Simulation summary

## rhombohedral CaSr3Ba4Te8 (R-3m, rhombohedral)
PET-MAD-S 1.6 (machine-learned potential) results
elastic stiffness c44: 26.38 GPa
highest Γ-point phonon frequency of the simulation cell: 153.2 cm-1
ΔH_mix relative to BaSrTe2 (R-3m) and BaCaTe2 (R-3m): 3.249 meV/atom
VRH Poisson's ratio: 0.256
speed of sound (longitudinal, polycrystalline): 3.497 km s⁻¹
transverse sound velocity vt of the polycrystalline aggregate: 2.002 km s⁻¹

## tetragonal Al4Ni5Sc (P4/mmm, tetragonal)
PET-OMat-S (machine-learned potential) results
elastic stiffness c44: 89.96 GPa
VRH Poisson's ratio: 0.309

## tetragonal ordered In0.8Ga0.2As (I-4, tetragonal)
PET-MAD-S 1.6 (machine-learned potential) results
elastic stiffness c44: 38.19 GPa
VRH Poisson's ratio: 0.287
empirically predicted hardness HV: 4.222 GPa
speed of sound (longitudinal, polycrystalline): 4.121 km s⁻¹
transverse sound velocity vt of the polycrystalline aggregate: 2.252 km s⁻¹
θD^el: 248.6 K

## Mg2PdGa3 (P63/mmc)
PET-OMat-S (machine-learned potential) results
elastic stiffness c44: 19.67 GPa
VRH Poisson's ratio: 0.389
speed of sound (longitudinal, polycrystalline): 4.005 km s⁻¹
transverse sound velocity vt of the polycrystalline aggregate: 1.706 km s⁻¹
θD^el: 221.1 K